O1-CoO₂
functional: rev-vdW-DF2
density of states N(E) averaged over approximately E_F ± 0.2 eV: 0.909 states/eV per atom
average v_F: 1.639 10⁵ m/s
degree of spin polarisation around E_F: -41.20 %
highest spin moment of any atom: 0.500 μB

SiGe (Iba2)
functional: r2SCAN+rVV10
density of states N(E) averaged over approximately E_F ± 0.2 eV: 0.076 states/eV per atom

D022 NbAl3 (I4/mmm), (100) surface, 7.7 Å film
functional: r2SCAN
density of states N(E) averaged over approximately E_F ± 0.2 eV: 0.534 states/eV per atom

GeSb2Se4 (R-3m)
functional: r2SCAN
remark: doubtful
density of states N(E) averaged over approximately E_F ± 0.2 eV: 0.267 states/eV per atom

MoNb₂Si₆(001) (C222), 13.1 Å film
functional: r2SCAN
density of states N(E) averaged over approximately E_F ± 0.2 eV: 0.527 states/eV per atom

Mg₂Au₃(0001) (P-3m1), 11.2 Å film
functional: r2SCAN
remark: doubtful
density of states N(E) averaged over approximately E_F ± 0.2 eV: 0.366 states/eV per atom

Ag(001) (Fm-3m), 12.2 Å film
functional: PBEsol
density of states N(E) averaged over approximately E_F ± 0.2 eV: 0.280 states/eV per atom

rock-salt NbC (Fm-3m)
functional: WC
density of states N(E) averaged over approximately E_F ± 0.2 eV: 0.361 states/eV per atom
average v_F: 8.168 10⁵ m/s

L12 Pt₃Mn
functional: LDA
density of states N(E) averaged over approximately E_F ± 0.2 eV: 0.902 states/eV per atom
degree of spin polarisation around E_F: 38.25 %
highest spin moment of any atom: 3.447 μB
experimental value: ordered moment 3.6 μB (Cu3Au type, for Mn, 77 K, neutron diffraction and magnetization)

1T-PtSSe
functional: rev-vdW-DF2
remark: doubtful
density of states N(E) averaged over approximately E_F ± 0.2 eV: 0.149 states/eV per atom

Co₄SiGe₃(010) (Cm), 5.5 Å film
functional: r2SCAN
density of states N(E) averaged over approximately E_F ± 0.2 eV: 0.865 states/eV per atom

CoNiSi2 (Pmn21), (100) surface, 4.7 Å film
functional: PBE
density of states N(E) averaged over approximately E_F ± 0.2 eV: 0.598 states/eV per atom

MoTaN₂, (10-10)-oriented slab, about 7 Å thick, with As for the outermost N
functional: PBEsol
density of states N(E) averaged over approximately E_F ± 0.2 eV: 0.578 states/eV per atom

TiSi (Cmmm), (010) surface, 10.5 Å film
functional: vdW-DF-cx
density of states N(E) averaged over approximately E_F ± 0.2 eV: 0.704 states/eV per atom

MoSi2-type AlCr₂(110), 8.3 Å film
functional: PBEsol
remark: doubtful
density of states N(E) averaged over approximately E_F ± 0.2 eV: 0.730 states/eV per atom

Pt₂SnSe₆ (C2/m)
functional: r2SCAN+rVV10
remark: doubtful
density of states N(E) averaged over approximately E_F ± 0.2 eV: 0.089 states/eV per atom

NaFeAs (P4/nmm), (100) surface, 5.8 Å film
functional: r2SCAN
remark: doubtful
density of states N(E) averaged over approximately E_F ± 0.2 eV: 1.078 states/eV per atom

Al₃Ga(100) (P2₁/m), 19.9 Å film
functional: r2SCAN
density of states N(E) averaged over approximately E_F ± 0.2 eV: 0.363 states/eV per atom

rock-salt InTe(110), 8.7 Å film
functional: PBEsol
remark: doubtful
density of states N(E) averaged over approximately E_F ± 0.2 eV: 0.459 states/eV per atom

PdNiTe4 (C2/m), (010) surface, 4.0 Å film
functional: PBE
density of states N(E) averaged over approximately E_F ± 0.2 eV: 0.652 states/eV per atom

CoSi₂, (110)-oriented slab, about 9 Å thick, with W for the outermost Si
functional: PBEsol
density of states N(E) averaged over approximately E_F ± 0.2 eV: 0.884 states/eV per atom
degree of spin polarisation around E_F: -7.82 %
highest spin moment of any atom: 0.151 μB

Fe, (001)-oriented slab, about 9 Å thick, with Cu for the outermost Fe
functional: LDA (VWN)
density of states N(E) averaged over approximately E_F ± 0.2 eV: 0.956 states/eV per atom
degree of spin polarisation around E_F: -44.64 %
highest spin moment of any atom: 2.437 μB

AlSc₂, (11-20)-oriented slab, about 7 Å thick
functional: PBE
density of states N(E) averaged over approximately E_F ± 0.2 eV: 1.333 states/eV per atom

GeP₃(10-11) (R-3m), 10.3 Å film
functional: PBE
remark: doubtful: the k-mesh, or the interpolation on it, may be too coarse
density of states N(E) averaged over approximately E_F ± 0.2 eV: 0.262 states/eV per atom